DFT results

VASP (PBEsol) run on arsenic-doped silicon (9×10¹⁴ cm⁻³) at a strain of +0.1% finished: E_bind = 35.6 meV, rms radius r_rms = 3.07 nm, carrier freeze-out point = 62.2 K
Our DFT code (PBE) run on HfN on nitride planes Al·Al·Ga·Al·Ga·Al·Ga·Al·Ga·Al on GaN at −2% strain, In in channel plane 4 (remark: planes in order from the GaN) finished: minimum intralayer buckling δ_min of the nitride planes = 0.61 Å, depth of the electron gas = 8.14 Å, energy difference between subbands = 1.05 eV
r2SCAN+rVV10 run on tetragonal NaKO (P4/nmm, No. 129) finished: net magnetization = 0.00 μB per atom
DFT-r2SCAN run on Tm2AlSi2 (Immm) (remark: 4f moments left out) finished: net magnetization = 0.00 μB per atom
DFT-r2SCAN run on trigonal ZnHgAg3 (P3m1, No. 156) finished: formation energy = 0.06 eV atom⁻¹
DFT-HSE06 run on alpha-mercury(I) molybdate (C2/c, No. 15) finished: theoretical energy band gap = 2.47 eV
Our DFT code (PBE) run on Os(0001) with a lattice strain of −1.5% (25 °C, 10 Pa) finished: lowest energy of exchange with the subsurface layer = 0.00 eV, forward barrier of the O + H step = 1.68 eV, OH + H reaction barrier = 0.77 eV, log10(cleaning time/s) = 14.5
r2SCAN+rVV10 run on monoclinic Cu2Pb3Si2S8 (C2, No. 5) finished: ρ_calc = 5.19 g/cm^3, E_hull (compound itself excluded from the hull) = 41 meV atom⁻¹, crystal binding energy relative to isolated atoms = 4.07 eV atom⁻¹
r2SCAN+rVV10 run on hexagonal PdSrAs (P63/mmc, No. 194), (0001) surface finished: γ_surf = 1.27 J/m²
r2SCAN+U run on rhombohedral Fe2BaKO6 (R-3m, No. 166) finished: mean atomic volume = 12.7 Å³/atom
a calculation of effective masses (r2SCAN on HSE06+D3's structure, without spin-orbit coupling) run on PbSb2O6 (P-31m) finished: mean hole effective mass mh* = 0.72 m0, electron DOS mass = 0.44 m0, m*e along the lightest axis = 0.39 m0, effective electron mass mn* in the direction of largest mass = 0.61 m0, splitting between the lowest and next conduction bands at the conduction band minimum = 3.04 eV, DOS effective mass md* for holes = 1.14 m0
PBEsol against the same structure run on orthorhombic TiGeSb (Pnma, No. 62), compare: structure finished: ΔE (PBEsol) with respect to the trial's reported lower-lying structure = 43 meV atom⁻¹
DFT-r2SCAN run on Ti4Ni2Cu2Hg3 (I4/mmm) (remark: the magnetic order is undecided) finished: net magnetization = 0.00 μB per atom
Our DFT code (LDA) run on Ag contact to InP(110) with 3 monolayers of interfacial MgS finished: n-type barrier height φBn = 0.983 eV, work per unit area to separate the interface into two free surfaces = 1.34 J/m²
DFT-r2SCAN run on rhombohedral HfLi8O6 (R-3, No. 148) finished: mean atomic volume = 8.8 Å³/atom
Our DFT code (LDA, rigid bands) run on H|Si1Ge1|H with 15×10¹² holes per cm² finished: applied gate bias = -1.38 V, capacitance equivalent thickness = 1.70 nm